First-principles data

## Pd<sub>8</sub>CrMo<sub>2</sub> (space group C2/m)
r2SCAN results
density of states at the Fermi energy: 0.77 per eV per atom

## Ba2NiPo3O12 (space group R-3m)
r2SCAN results
Fermi-level density of states g(E<sub>F</sub>) in the presence of SOC: 0.10 per eV per atom